Simulation summary

1. slab model of the orthorhombic Pca21 ZrO2 (001) surface (free-standing, 6 cation layers), 1×2 slab, polar c axis, 1 added F⁻ at the positive face and as many F on O sites at the negative face per 53 Å² cell: PBEsol on r2SCAN+rVV10 geometries (remark: not checked against measurements; includes the effect of the field from its faces' net charge; rough, as the bare film leaves this phase) ΔE_rxn per surface charge pair for bare slab + HF → modified slab + H2O -1.980 eV